Simulation summary

EAM (force field) gives PdNi (space group P-3m1, no. 164) a C44 of 38.11 GPa, a ν (Hill average) of 0.355, a longitudinal acoustic velocity (polycrystalline average) of 4.531 km s⁻¹, a polycrystalline shear wave velocity of 2.150 km s⁻¹ and a Debye characteristic temperature from elastic data of 304.7 K. DFT-LDA predicts that GaInSb2 (space group P3m1, no. 156) has a C44 of 21.92 GPa. SevenNet-0 (machine-learned potential) gives Pb3ZrTi2O9 (space group P4mm, no. 99) a C44 of 31.37 GPa. GGA-PBEsol predicts that Cd2SeTe (space group P3m1, no. 156) has a C44 of 11.89 GPa. GGA-PBE gives Na3Li3P2 (space group P3m1, no. 156) a C44 of 7.03 GPa. optB88-vdW gives InGaSeTe (space group P-6m2) (remark: doubtful) a C44 of 8.53 GPa and a ν (Hill average) of 0.274. PET-OMAD-S (machine-learned potential) predicts that Si3C2Ge (space group P3m1, no. 156) has a C44 of 46.75 GPa. SevenNet-l3i5 (machine-learned potential) gives Ca2CdZnSe4 (space group P4/mmm) a C44 of 22.47 GPa, a ν (Hill average) of 0.290, a longitudinal acoustic velocity (polycrystalline average) of 4.293 km s⁻¹, a polycrystalline shear wave velocity of 2.334 km s⁻¹ and a Debye characteristic temperature from elastic data of 267.1 K. PET-OMat-S (machine-learned potential) gives RbAu3PI (space group P3m1, no. 156) a C44 of 5.75 GPa. PET-OMat-S (machine-learned potential) predicts that In3ScAl2N6 (space group P31m, no. 157) has a C44 of 64.81 GPa, a ν (Hill average) of 0.291, a longitudinal acoustic velocity (polycrystalline average) of 6.675 km s⁻¹, a polycrystalline shear wave velocity of 3.623 km s⁻¹ and a Debye characteristic temperature from elastic data of 501.1 K. PET-OMat-S (machine-learned potential) gives 4H diamond (C) (space group P6_3/mmc, no. 194) a C44 of 463.1 GPa, a ν (Hill average) of 0.073, a H_V (empirical estimate) of 76.38 GPa, a longitudinal acoustic velocity (polycrystalline average) of 17.75 km s⁻¹, a polycrystalline shear wave velocity of 12.04 km s⁻¹ and a Debye characteristic temperature from elastic data of 2187 K. When C (cubic, Fd-3m) is measured, the longitudinal speed of sound is 18.108 km/s (298 K, quasi-isotropic). When C (diamond, Fd-3m) is measured, the Poisson's ratio is 0.07 (CVD), the Vickers hardness is 10000 kgf/mm² (natural), the transverse speed of sound is 12300 m/s, or 12.3 km/s and the Debye temperature is 2200 K (approximate). MACE-MPA-0 (machine-learned potential) gives YPbPSe (space group P4/mmm, no. 123) a C44 of 21.28 GPa, a ν (Hill average) of 0.282, a longitudinal acoustic velocity (polycrystalline average) of 4.068 km s⁻¹, a polycrystalline shear wave velocity of 2.241 km s⁻¹ and a Debye characteristic temperature from elastic data of 250.2 K.